Simulation summary

[r2SCAN molecular dynamics] α-Al2O3(0001) covered by 15.3 bridging OH groups per nm², recoil ejection of Al from the surface, kick along the outward normal to the Al atom, which has 6 Al-O bonds to the surface and lies 1.76 Å below the highest atom, 1.37 nm² cell at 0 K, one trajectory after a recoil of 8.111 eV, the departing fragment being the kicked atoms with any ligands that hung on them, less any that have broken away (remark: may be off, as the trajectory didn't conserve energy well): departing fragment's kinetic energy normal to the surface at 7.47 fs = 5.51 eV, departing fragment's kinetic energy normal to the surface at 17.02 fs = 2.64 eV, departing fragment's kinetic energy normal to the surface at 30.7 fs = 1.20 eV, departing fragment's kinetic energy normal to the surface at 54.94 fs = 0.41 eV, departing fragment's kinetic energy normal to the surface at 96.93 fs = 0.20 eV, departing fragment's kinetic energy normal to the surface at 127.67 fs = 1.09 eV
[LAK on r2SCAN geometries] a-InZnO (In:Zn = 5:1), O atom (bonded to 3 In and 1 Zn; 3.98 Å from the defect) at interstitial H (charge +1; as a hydroxyl; nearest metals Zn at 2.5 Å, In at 2.6 Å, In at 2.6 Å, In at 3.0 Å and Zn at 3.2 Å) (remark: such values missed their lab check; a learned potential made the glass): nuclear quadrupole coupling constant C_Q of ¹⁷O = -1.91 MHz
[binary-encounter-Bethe (BEB) theory on G0W0 levels//ωB97X-D3(BJ)] gaseous ReOF, name: fluorooxorhenium (remark: not checked against measurements): peak total electron-impact ionisation cross-section = 8.01 Å², E(σ_max) for electron-impact ionization = 86 eV
[TASK] an O vacancy with added SH near the interface of amorphous SiO2 on amorphous InGaZnO4, 1.3 Å into the amorphous InGaZnO4 from interface 1 (remark: one site in one model; a metastable level in HSE06; the passivant doesn't stay bonded at the defect; includes a wider rearrangement of the stack; the same calculation in HSE06 missed its lab check): ε(+3/+2) − E_VBM, a-InGaZnO4 = 1.36 eV
[HSE06 on r2SCAN geometries] Si (space group Fd-3m), Pb on Si's site at the 90° Shockley partial, Burgers vector 1/6⟨112⟩, line along ⟨110⟩, glide plane (111), core structure: glide set, with the single-period reconstruction, one defect per 15.4 Å of line (remark: the same calculation in r2SCAN missed its lab check): Eb to the dislocation (Eb > 0 attractive), EF − E_VBM = 0.1 eV = 0.60 eV, Eb to the dislocation (Eb > 0 attractive), EF − E_VBM = 0.98 eV = 0.60 eV
[rev-vdW-DF2] reaction Al(N(CH3)2)2(acac)* → Al(N(CH3)2)(acac)* + N(CH3)2* on Al-terminated Ni2Al3(10-11), acac: acetylacetonate: breaking Al-N bond distance at the TS = 3.36 angstrom, ν‡ (magnitude of the imaginary frequency, fixed slab) = 64 cm-1, net Bader charge of the adsorbate at the transition state = -2.45 e, ZPE difference between transition state and initial state = -0.06 eV
[harmonic transition-state theory on optB88-vdW//rev-vdW-DF2] the reaction Al(dmap)(CH3)2* → Al(CH3)2* + dmap* on Al/Ni-terminated NiAl(110) precovered with 2.4 dmap per nm², 1.64 nm² cell, dmap: 1-dimethylamino-2-propoxide (remark: the same calculation in rev-vdW-DF2 missed its lab check on clean surfaces' barriers; the layer has a lower arrangement that the search missed; the layer rearranges into a higher form than its reference, and a lower one may exist; may be too fast, as any rise to the separated fragments isn't counted): log₁₀ of the forward rate constant kf (s⁻¹) at 200 °C = -7.0, log₁₀ of the forward rate constant kf (s⁻¹) at 300 °C = -3.8, log₁₀ of the forward rate constant kf (s⁻¹) at 400 °C = -1.6, common logarithm of the reaction probability per surface collision from the gas phase at 300 °C, layer blocking not included = -15.3
[PBEsol on r2SCAN geometries] titanium monocarbide (space group Fm-3m), Li diffusion via vacancies, occupying the Ti lattice site, associated with a missing Ti atom (remark: not checked against measurements): Eb(solute–vacancy), with Eb > 0 for attraction = 1.67 eV
[r2SCAN] amorphous In-Zn oxide (In:Zn = 1:5), Zn atom (bonded to 4 O at 1.94 to 2.02 Å) (the higher in coupling of 2 such), defect-free, quenched sample 4 (remark: such values missed their lab check; a learned potential made the glass; the sign means little, as η is near 1): C_Q (e²qQ/h) of ⁶⁷Zn = 21.9 MHz, quadrupolar asymmetry = 0.92
[RPBE//rev-vdW-DF2] elementary step CH3CHCCHCCHCH* → CH3CCCHCCHCH* + H* at the Co/Si-terminated (110) surface of CoSi2 (remark: not checked against measurements): reaction energy with each species adsorbed separately = 0.81 eV
[PBEsol ΔSCF on HSE06 geometries] a-Al2O3/a-SiO2 stack, Al atom (bonded to 4 O at 1.71 to 1.86 Å; 2.8 Å from the defect's centre; 0.7 Å into the amorphous Al2O3 from the interface) at an O vacancy (charge +2; 0.5 Å into the amorphous Al2O3 from the interface) in a stack (remark: atoms' shifts narrowly missed their lab check; one small model of the interface; includes a wider rearrangement of the stack; the frozen core made Al's shifts 12% off in test molecules): Al 2p chemical shift relative to the same atom in the absence of the defect = 1.20 eV, Al 2p ΔBE, initial-state part (with defect minus without, same atom) = 1.27 eV, final-state contribution to the Al 2p core-level shift relative to the same atom without the defect = -0.07 eV
[r2SCAN] niobium metal (space group Im-3m), cleavage along the (111) plane, bulk interplanar distance at the cut d = 0.95 Å: surface broken bond density Db = 63.5 per nm², longitudinal modulus along the plane normal = 188 GPa